SnGeTiO6 (space group P312) was studied in rigid-ion Morse (force field), where its elastic stiffness coefficient c44 equals 132.2 GPa, its νH equals 0.259, its longitudinal sound speed in the polycrystalline material equals 8.229 km s⁻¹, its isotropic aggregate VS equals 4.692 km s⁻¹ and its elastic-constant Debye temperature TD equals 706.8 K.
Within HSE12, Ti2Sn (space group P63/mmc) (+1.5% biaxial strain in the (0001) plane) is found to have a strain-induced change in total energy of 8.118 meV per atom and a mean in-plane normal stress in the tension-positive convention of 4.777 GPa.
Within SevenNet-0+D3(BJ) (machine-learned potential), orthorhombic CsAg2F3 (space group #71) (remark: without LO-TO splitting) is found to have a highest-frequency Γ mode without LO–TO splitting of 278 1/cm.
tetragonal V2CO (space group #123) was studied in PBEsol (remark: not the ground state), where its bulk modulus B equals 282 GPa.
zinc-blende beryllium selenide (strained +2.25% in shear between [001] and [110]) was studied in HSE06, where its calculated Eg equals 3.43 eV. As measured, unstrained BeSe (adamantine, F-43m) has a band gap of 4.3 eV (300 K).
Within LDA (VWN), LaPtSb (space group P63/mmc) is found to have a calculated Eg of 0.00 eV.
Within PBEsol, tetragonal NbMnRu2 (space group #123) is found to have a volume of 14.2 A^3/atom.
Within PBEsol, tetragonal LaYP2 (space group #123) is found to have a longitudinal sound speed in the polycrystalline material of 5.575 km s⁻¹, an isotropic aggregate VS of 3.274 km s⁻¹ and an elastic-constant Debye temperature TD of 372.5 K.
MnFe2In3 (space group P4/mmm) was studied in TM, where its DOS within ~0.4 eV of EF equals 0.805 states/eV per atom, its DOS spin polarization near EF equals -52.57 % and its largest single-site spin moment (m_max) equals 3.160 μ_B.
Within HSE06, RbKLiBi (space group P21/m) is found to have a calculated Eg of 0.84 eV.
trigonal BaLaZn2Si2 (space group #164) ((0001) in-plane biaxial strain of -1%) was studied in sX-LDA, where its DOS within ~0.2 eV of EF equals 0.558 states/eV per atom.
rhombohedral Mg3In2O6 (space group #160) was studied in PBEsol, where its volume equals 12.8 A^3/atom.
Within PBEsol, hexagonal Sc4SnB2Se (space group #187) is found to have a bulk modulus B of 88 GPa.
trigonal Sn3GeS2Se6 (space group #156) ((0001) in-plane biaxial strain of +0.8%) was studied in r²SCAN+D3(BJ), where its volume equals 24.8 A^3/atom.
Within PBEsol, hexagonal TaZr2 (space group #191) is found to have a lowest ω_opt(Γ) (< 0 if imaginary) of 49.22 1/cm.
Within PBEsol, RbKZnO2 (space group I4mm) (remark: without LO-TO splitting) is found to have a highest-frequency Γ mode without LO–TO splitting of 756 1/cm.
HgMoO4 (space group C2/c) was studied in HSE06+BSE, where its lowest direct exciton binding energy equals 0.603 eV and its index of refraction n at a wavelength of 589 nm accounting for electron-hole attraction equals 2.379.
Within r2SCAN, orthorhombic platinum silicide (space group #62) (+2% strain along [001], no Poisson relaxation) is found to have a DOS within ~0.2 eV of EF of 0.242 states/eV per atom, a strain-induced change in total energy of 5.705 meV per atom and a σ_uniaxial (tensile > 0) of 5.729 GPa.
Within LDA, orthorhombic TiAgZnAl (space group #47) (remark: without LO-TO splitting) is found to have a highest-frequency Γ mode without LO–TO splitting of 350 1/cm.
SnSi5C6 (space group P3m1) was studied in HSE06, where its calculated Eg equals 1.59 eV.
Within MACE-MPA-0 (machine-learned potential), B2CTe (space group I-42d) is found to have an elastic stiffness coefficient c44 of 140.1 GPa, a νH of 0.245, a longitudinal sound speed in the polycrystalline material of 7.487 km s⁻¹, an isotropic aggregate VS of 4.353 km s⁻¹ and an elastic-constant Debye temperature TD of 630.0 K.
Within PET-OMat-S+D3(BJ) (machine-learned potential), Mg2Cd3S3Te2 (space group R3m) (+1.6% uniaxial strain along [11-20], other dimensions held) is found to have a lowest ω_opt(Γ) (< 0 if imaginary) of 22.10 1/cm.
tetragonal Pd3FeZn2 (space group #123) (with the lattice vectors of Pd3FeCu2) was studied in r2SCAN, where its net magnetic moment μ equals 0.60 μ_B/atom.
Within PET-OMAD-S (machine-learned potential), tetragonal CuIn3Sb2Te2 (space group #115) (ε_[100] = -1%, uniaxial) is found to have a lowest ω_opt(Γ) (< 0 if imaginary) of 37.03 1/cm.